First-principles data

NbWCo2 (R3m, #160) by r2SCAN → ρ_calc 12.11 g/cm³, energy relative to the most stable decomposition products 57 meV atom⁻¹, cohesive energy per atom 5.97 eV per atom, electronic density of states at the Fermi level N(E_F) 0.77 per eV per atom
Ba3Cu2Ga (C2/m, #12) by r2SCAN → ρ_calc 4.46 g/cm³, cohesive energy per atom 2.96 eV per atom, electronic density of states at the Fermi level N(E_F) 0.693 per eV per atom
BiSbS (P-3m1, #164) by r²SCAN+rVV10 → ρ_calc 7.02 g/cm³, energy relative to the most stable decomposition products 31 meV atom⁻¹, cohesive energy per atom 3.03 eV per atom, electronic density of states at the Fermi level N(E_F) 0.10 per eV per atom
FeAlB (I41/amd, #141) by r2SCAN → ρ_calc 5.15 g/cm³, energy relative to the most stable decomposition products 100 meV atom⁻¹, cohesive energy per atom 4.99 eV per atom, electronic density of states at the Fermi level N(E_F) 0.20 per eV per atom
NiNb2N3 (P-62m, #189) by r2SCAN → ρ_calc 7.35 g/cm³, cohesive energy per atom 6.19 eV per atom, electronic density of states at the Fermi level N(E_F) 0.345 per eV per atom
IrSF (P61, #169) by r²SCAN+rVV10 → ρ_calc 8.48 g/cm³, energy relative to the most stable decomposition products -5 meV atom⁻¹, cohesive energy per atom 4.86 eV per atom
Rb5K4Pt2C4I5 (C2/m) by r²SCAN+rVV10 → ρ_calc 3.75 g/cm³, cohesive energy per atom 3.80 eV per atom
Ir2TaGa (I4/mmm, #139) by PBEsol → ρ_calc 17.80 g/cm³, energy relative to the most stable decomposition products 23 meV atom⁻¹, electronic density of states at the Fermi level N(E_F) 0.23 per eV per atom